According to DFT (r2SCAN), In5Sc4La (space group P4/mmm) has a La 5d contribution to N(EF) in states per eV per La atom of 0.78, a La 4f contribution to N(EF) in states per eV per La atom of 0.13, a Sc 3d contribution to N(EF) in states per eV per Sc atom of 0.79, an In 5s contribution to N(EF) in states per eV per In atom of 0.041 and an In 5p contribution to N(EF) in states per eV per In atom of 0.18. At the DFT (r2SCAN) level, Pt3MoW (space group C2/m) shows a W 5d contribution to N(EF) in states per eV per W atom of 0.72, a Mo 4d contribution to N(EF) in states per eV per Mo atom of 0.97 and a Pt 5d contribution to N(EF) in states per eV per Pt atom of 0.43. According to DFT (r2SCAN), TiNi12Ge3 (space group P4/mmm) has a Ti 3d contribution to N(EF) in states per eV per Ti atom of 0.13, a Ni 3d contribution to N(EF) in states per eV per Ni atom of 0.58, a Ge 4s contribution to N(EF) in states per eV per Ge atom of 0.019 and a Ge 4p contribution to N(EF) in states per eV per Ge atom of 0.096. According to DFT (r2SCAN), CuZr2Se4 (space group Fd-3m) has a Cu 3d contribution to N(EF) in states per eV per Cu atom of 0.058, a Zr 4d contribution to N(EF) in states per eV per Zr atom of 1.27 and a Se 4p contribution to N(EF) in states per eV per Se atom of 0.10. At the DFT (r2SCAN) level, Sc5Ru4Ir (space group P4/mmm) shows a Sc 3d contribution to N(EF) in states per eV per Sc atom of 0.37, a Ru 4d contribution to N(EF) in states per eV per Ru atom of 0.63 and an Ir 5d contribution to N(EF) in states per eV per Ir atom of 0.23. According to DFT (r2SCAN), Ir3RhNb2 (space group Cmmm) has a Nb 4d contribution to N(EF) in states per eV per Nb atom of 0.66, a Rh 4d contribution to N(EF) in states per eV per Rh atom of 0.36 and an Ir 5d contribution to N(EF) in states per eV per Ir atom of 0.37. According to DFT (r2SCAN), Ag5Cu (space group C2/m) has a Cu 3d contribution to N(EF) in states per eV per Cu atom of 0.080 and an Ag 4d contribution to N(EF) in states per eV per Ag atom of 0.040. At the DFT (r2SCAN) level, PtRh5 (space group Amm2) shows a Rh 4d contribution to N(EF) in states per eV per Rh atom of 1.74 and a Pt 5d contribution to N(EF) in states per eV per Pt atom of 1.14. At the DFT (r2SCAN) level, Cu10MgSr (space group Pmmm) shows a Sr 4d contribution to N(EF) in states per eV per Sr atom of 0.42 and a Cu 3d contribution to N(EF) in states per eV per Cu atom of 0.083. According to DFT (r2SCAN), Co3Y2Ge (space group P63/mmc) has an Y 4d contribution to N(EF) in states per eV per Y atom of 0.46, a Co 3d contribution to N(EF) in states per eV per Co atom of 0.44, a Ge 4s contribution to N(EF) in states per eV per Ge atom of 0.021 and a Ge 4p contribution to N(EF) in states per eV per Ge atom of 0.20. At the DFT (r2SCAN) level, Y3ScMg12 (space group P4/mmm) shows an Y 4d contribution to N(EF) in states per eV per Y atom of 2.06 and a Sc 3d contribution to N(EF) in states per eV per Sc atom of 2.03. According to DFT (r2SCAN), Sc4TaN5 (space group Immm) has a Sc 3d contribution to N(EF) in states per eV per Sc atom of 0.17, a Ta 5d contribution to N(EF) in states per eV per Ta atom of 0.67 and a N 2p contribution to N(EF) in states per eV per N atom of 0.070.